Simulation summary

| crystal | symmetry | case | theory | nuclear quadrupole coupling constant C<sub>Q</sub> of ⁷³Ge [MHz] | η<sub>EFG</sub> | Voronoi spin population of the atom [electrons] |
|---|---|---|---|---|---|---|
| rutile GeO<sub>2</sub> | #136 | oxygen–germanium divacancy (Vac<sub>O</sub>–Vac<sub>Ge</sub>), charge -1, spin 1/2, about Cs symmetry, nucleus: Ge with 6 O at 1.78 to 1.95 Å, 3.34 Å from the atom with the most spin, mean of 2 alike | HSE06 hybrid DFT | 43.9 | 0.50 | -0.001 |